Simulation summary

Formula & Case & Theory & Remark & Result \\
\hline
third transition state in the aqueous cleavage of the Si-O bond of SiF3-OAl(OH)2(H2O) (a cluster model of a silicate of Al) by HF2⁻ & 3 further explicit waters, etchant at 1 mol/L, associative path; at this point: Si-F forms and 2 H transfers & B3LYP-D4/C-PCM & - & Si-O distance (bond to the leaving group) 1.725 Å; magnitude of the imaginary frequency 55 cm-1; Si-F distance (forming bond) 2.782 Å; angle between the forming bond and the bond to the leaving group 76 degrees \\
wurtzite-phase Zn$_{0.67}$Mg$_{0.33}$O (0001) layer between two grounded Si-terminated CoSi$_2$ (111) contacts & 8 cation planes thick, ordered alloy with zigzag chains of the rarer cation, fluorite-type CoSi2 strained to fit the film, single domain & r²SCAN+rVV10 & not checked against measurements & lower principal strain of the electrode to fit the film (positive if tensile) -2.2 %; higher principal strain of the electrode to fit the film (positive if tensile) -2.1 % \\
surface obtained by adsorbing 10.0 HCl per nm² on bare a-HfO$_2$ & removal of one surface atom as HfCl4(g), 1.20 nm² cell & r²SCAN+rVV10 & not checked against measurements; a rebuilt layer, which a real surface needn't reach; an upper bound; one patch of a glass that a learned potential made & removal energy (at the easiest site found, with any ligands taken from the surface) 2.14 eV \\
perovskite BaTiO$_3$ with 1 Zn and 2 Nb both substituting for Ti per 8 formula units & lowest arrangement found, stress-free, space group Cm & GGA-PBEsol & not checked against measurements & lowest zone-center optical phonon (40-atom cell, no LO-TO splitting) 86 cm-1; highest zone-center optical phonon (40-atom cell, no LO-TO splitting) 788 cm-1 \\